Simulation summary

## O vacancy with added F near the amorphous HfO$_{2}$/amorphous InGaZnO$_{4}$ interface, depth in a-HfO$_{2}$ = 0.0 Å, relative to interface 1
hybrid DFT (HSE06) results
remark: one site in one model; shallow levels aren't counted; includes a wider rearrangement of the stack
charge state stable throughout the band gap of amorphous InGaZnO$_{4}$: 1 e

## silicon oxidation by aqueous H$_{2}$O$_{2}$ in the cluster approximation (Si-Si bond of Si(OH)$_{3}$-SiH$_{3}$), stepwise oxidation mechanism, 3 additional explicit waters, etchant concentration 1 mol/L
r2SCAN-D4/SMD//B3LYP-D4 results
remark: this method missed its lab check; in ωB97M-V/SMD it lies below a neighboring minimum, so is no barrier from that side
ΔG at 25 °C from the separated reactants to the first transition state (Si–O bond formation with hydrogen transfer): 57.4 kJ mol⁻¹
Gibbs free energy change from the isolated reactants to the second transition state (hydrogen transfer) at 25 °C: 46.2 kJ mol⁻¹

## PH$_{3}$ over Ir(111) partly covered by a (2×2) O adlayer of one-quarter monolayer in fcc threefold hollows, non-dissociative adsorption, θ = 0.98 nm⁻²
rev-vdW-DF2 results
remark: not checked against measurements; at best metastable, as a reacted form is lower in r2SCAN+rVV10
E$_{slab}$+ads − E$_{slab}$ − E$_{ads}$,free: -2.05 eV

## amorphous In-Zn oxide (In:Zn = 5:1), In atom (bonded to 5 O; to 6 O without the defect; 2.22 Å from the defect) at an O vacancy (charge +2; the missing O was bonded to 2 In and 1 Zn; nearest metals In at 1.9 Å, Zn at 2.0 Å, In at 2.2 Å, In at 3.0 Å and In at 3.2 Å)
DFT (r2SCAN) results
remark: such values missed their lab check, which had only other elements; a learned potential made the glass; the structure isn't a minimum in HSE06
¹¹⁵In quadrupolar coupling constant C_Q: -307 MHz
η (EFG): 0.75

## gaseous SiHF2I⁻, doublet, anion of: difluoroiodosilane
ωB97X-D3(BJ) results
Si partial atomic charge (Hirshfeld): 0.18 e
H partial atomic charge (Hirshfeld): -0.12 e
least positive fluorine partial atomic charge (Hirshfeld): -0.29 e
highest Hirshfeld charge on any F atom: -0.26 e
I partial atomic charge (Hirshfeld): -0.51 e
Hirshfeld spin density on Si: 0.58

## the aqueous half-reaction [Te(OH)6] + 2 H⁺ + 2 e⁻ ⇌ [TeO(OH)2(H2O)] + 2 H2O
DLPNO-CCSD(T)/CBS//B3LYP-D4 plus ωB97M-V/SMD solvation with no outer waters results
remark: the same calculation in ωB97M-V/SMD missed its lab check; the method's mean absolute error on like measurements is 0.29 V
standard reduction potential vs. SHE: 1.04 V

## Rh (Fm-3m), free-standing 1.14 nm thick (100) film, 6 atomic layers, with 6.9 N atoms/nm² adsorbed in an ordered layer on the top face, 300 K, current along [001]
RPBE on rescaled r2SCAN geometries results
remark: not checked against measurements
ballistic conductance per unit width G/W: 22.5 G₀/nm
conductance per unit cross-section in the ballistic limit: 1.51 ×10¹⁵ S/m²
bulk-normalized ballistic conductance per area: 0.648
bulk-normalized conductivity (CRTA, same τ as bulk): 0.375
ballistic conductance normalised by that of the bare film for the same transport direction: 0.819

## melt-quenched amorphous InGaZnO$_{4}$ (quench rate 270 K/ps), O atom (bonded to 1 In, 1 Ga and 2 Zn at 1.83 to 2.50 Å), quenched, defect-free, sample ID 7
r2SCAN with semicore states results
remark: such values missed their lab check; a learned potential made the glass
electric quadrupole coupling constant C_Q of the O-17 nucleus: -3.54 MHz